Compound	Case	Functional	Remark	Result
NH₂(ads) on F-precovered Ir(211) with an F areal density of 12.8 × 10^14 cm⁻²	1.09 nm² of surface per periodic cell	rev-vdW-DF2	the layer rearranges into a higher form than its reference, and a lower one may exist	adsorbate net charge from Bader charge analysis -0.03 e; work-function difference between the surface with and without the adsorbate -0.49 eV; highest adsorbate normal-mode frequency (harmonic approximation) 3335 cm^-1
Hf diffusion along the Cu(111)/N-terminated TiN(111) coincidence interface	domain-matched at 4:3 surface unit cells, 30° twist, TiN carrying strains of -2.4% and -2.4%	r2SCAN meta-GGA	this method missed its lab check; an idealized interface	Hf–V pair migration energy along [1̄01] (Cu sites) 3.80 eV; Hf–V pair migration energy along [12̄1] (Cu sites) 3.80 eV